crystal & symmetry & system & method & remark & result \\
\hline
SSeSi & P21/c, monoclinic & uniaxially strained by +1% along [001] & LC-ωPBE & - & theoretical direct band gap 8.964 eV; median energy of optical excitations 13.03 eV \\
Co3Fe3Hf4Mn2 & P-1, triclinic & - & DFT (PBEsol) & doubtful & net spin moment 0.61 μB per atom \\
LuScO3 & R3m & on the lattice of GaScO3 & r2SCAN meta-GGA & - & CBM effective mass 0.77 m₀ \\
O2RbSm & R-3m, rhombohedral & uniaxially strained by -0.75% along [0001] & DFT (PBEsol) & - & net spin moment 1.25 μB per atom \\